- AuNiSn2 (R3): LAK DOS within ~0.4 eV of EF 0.436 states/eV per atom
- trigonal CoAgNi (P3m1): rSCAN (remark: doubtful) DOS within ~0.4 eV of EF 0.919 states/eV per atom, max. atomic spin moment ms 2.025 μ_B
- trigonal Cu2FeSSe2 (P3m1): DFT (r2SCAN) DOS within ~0.4 eV of EF 0.446 states/eV per atom, spin polarization ratio near the Fermi energy -14.27 %, max. atomic spin moment ms 2.997 μ_B
- Hf6O (P-31c), +2% biaxial strain in the (0001) plane: DFT (r2SCAN) DOS within ~0.4 eV of EF 0.524 states/eV per atom, mean in-plane stress (negative in compression) 5.244 GPa